{"compound": "Zr₆CN₅", "space_group": "C2/m", "system": "+2% uniaxial strain along [010], other dimensions held", "method": "DFT (r2SCAN)", "density of states within about 0.4 eV of the Fermi level [states/eV per atom]": 0.281, "energy relative to the unstrained cell [meV/atom]": 6.818, "uniaxial stress, positive in tension [GPa]": 8.863}
{"compound": "PtFe₆Ni₇", "space_group": "P4/mmm", "system": "at 6 GPa", "method": "DFT (PBEsol)", "remark": "doubtful: the average over energy may be far from the value at the Fermi level itself, and can even change the other way", "density of states within about 0.4 eV of the Fermi level [states/eV per atom]": 0.936}
{"compound": "LaY₅Bi₆", "space_group": "C2/m", "system": "-2.4% uniaxial strain along [100]", "method": "DFT (r2SCAN)", "density of states within about 0.4 eV of the Fermi level [states/eV per atom]": 0.126, "energy relative to the unstrained cell [meV/atom]": 4.333, "uniaxial stress, positive in tension [GPa]": -1.738}
{"compound": "Y₃P₂Bi", "space_group": "P3̄m1", "method": "WC", "density of states within about 0.4 eV of the Fermi level [states/eV per atom]": 0.253}
{"compound": "Ba₈LaYSe₁₀", "space_group": "P4", "method": "DFT (r2SCAN)", "density of states within about 0.4 eV of the Fermi level [states/eV per atom]": 0.305}
{"compound": "MgLaYAl", "space_group": "P4̄3m", "method": "vdW-DF2", "density of states within about 0.4 eV of the Fermi level [states/eV per atom]": 0.844, "shear modulus (Hill average) [GPa]": 24.55, "Young's modulus (Hill average) [GPa]": 61.87, "highest zone-centre vibration of the computed cell [cm⁻¹]": 221.7, "energy relative to the F-43m order [meV/atom]": 11.64, "Poisson's ratio (Hill average)": 0.260}
{"compound": "Cr3FeCo4", "space_group": "I4/mmm", "system": "-3% biaxial strain in the (001) plane", "method": "DFT (r2SCAN)", "remark": "doubtful", "density of states within about 0.4 eV of the Fermi level [states/eV per atom]": 0.883, "largest spin moment on one atom [μB]": 2.523}
{"compound": "Pt5SSe4Te5", "space_group": "P3m1", "system": "+1% biaxial strain in the (0001) plane, other dimensions held", "method": "HSE06+D3(BJ)", "density of states within about 0.4 eV of the Fermi level [states/eV per atom]": 0.309}
{"compound": "HfFe₄Al₈", "space_group": "I4/mmm", "system": "at 10 GPa", "method": "DFT (r2SCAN)", "density of states within about 0.4 eV of the Fermi level [states/eV per atom]": 0.402, "spin polarisation near the Fermi level [%]": -24.33, "largest spin moment on one atom [μB]": 1.670}
{"compound": "TaSe5", "space_group": "Cmcm", "system": "at 4.5 GPa", "method": "rVV10", "density of states within about 0.4 eV of the Fermi level [states/eV per atom]": 0.365}
{"compound": "NpNi₂Si₂", "space_group": "I4/mmm", "system": "+1.5% biaxial strain in the (110) plane", "method": "PBEsol+SOC", "remark": "doubtful: the average over energy may be far from the value at the Fermi level itself, and can even change the other way", "density of states within about 0.4 eV of the Fermi level [states/eV per atom]": 1.492}
{"compound": "In5AlP4Bi2", "space_group": "P3m1", "method": "DFT (PBEsol)", "density of states within about 0.4 eV of the Fermi level [states/eV per atom]": 0.202}
{"compound": "NbMoCo10", "space_group": "R-3", "method": "DFT (r2SCAN)", "density of states within about 0.4 eV of the Fermi level [states/eV per atom]": 0.962, "spin polarisation near the Fermi level [%]": -48.78, "largest spin moment on one atom [μB]": 1.544}
{"compound": "Ir3Co", "space_group": "Imm2", "system": "spins parallel", "method": "DFT (r2SCAN)", "density of states within about 0.4 eV of the Fermi level [states/eV per atom]": 0.819, "spin polarisation near the Fermi level [%]": -22.38, "largest spin moment on one atom [μB]": 2.237}
{"compound": "Ni₃AgIn₄", "space_group": "P4/mmm", "system": "P4/mmm order with 50% unlike pairs", "method": "DFT (r2SCAN)", "density of states within about 0.4 eV of the Fermi level [states/eV per atom]": 0.391, "energy relative to the Im-3m order [meV/atom]": -23.07}
{"compound": "RuPtNi4Si6", "space_group": "Pmm2", "method": "HISS+SOC", "density of states within about 0.4 eV of the Fermi level [states/eV per atom]": 0.144}
{"compound": "Ni₂AuCuIn₈", "space_group": "P422", "system": "+1.5% shear strain between [001] and [110]", "method": "DFT (PBEsol)", "density of states within about 0.4 eV of the Fermi level [states/eV per atom]": 0.421, "energy relative to the unstrained cell [meV/atom]": 0.243, "shear stress [GPa]": 0.255}
{"compound": "FePt₆Ni", "space_group": "P4/mmm", "method": "HLE17", "density of states within about 0.4 eV of the Fermi level [states/eV per atom]": 1.166, "spin polarisation near the Fermi level [%]": -20.31, "largest spin moment on one atom [μB]": 3.381}
{"compound": "Hf₂Nb₇C₆", "space_group": "P1", "method": "OFR2", "density of states within about 0.4 eV of the Fermi level [states/eV per atom]": 0.330}
{"compound": "Ba₃Sr₃Pb₂SbGe₃", "space_group": "C2", "system": "+2% biaxial strain in the (010) plane, other dimensions held", "method": "DFT (PBEsol)", "density of states within about 0.4 eV of the Fermi level [states/eV per atom]": 0.558, "energy relative to the unstrained cell [meV/atom]": 6.792, "mean in-plane stress, positive in tension [GPa]": 1.531}
{"compound": "Mn₂RuGa", "space_group": "P4/mmm", "method": "DFT (PBEsol)", "density of states within about 0.4 eV of the Fermi level [states/eV per atom]": 0.727, "largest spin moment on one atom [μB]": 2.848}
{"compound": "Ba4ZnAg2Al", "space_group": "Pmm2", "system": "Pmm2 order with 0% unlike pairs", "method": "DFT (r2SCAN)", "density of states within about 0.4 eV of the Fermi level [states/eV per atom]": 0.800, "energy relative to the Pmm2 order with 50% unlike pairs [meV/atom]": -9.828}
{"compound": "Mn₂Co₂Al₇", "space_group": "C2/m", "system": "+1% biaxial strain in the (001) plane", "method": "DFT (PBEsol)", "remark": "doubtful: this method may have relaxed the cell to another structure than the given one", "density of states within about 0.4 eV of the Fermi level [states/eV per atom]": 0.681, "spin polarisation near the Fermi level [%]": -2.67, "largest spin moment on one atom [μB]": 0.100}
{"compound": "InPd₄BiSb₂", "space_group": "P1", "method": "HISS", "density of states within about 0.4 eV of the Fermi level [states/eV per atom]": 0.315}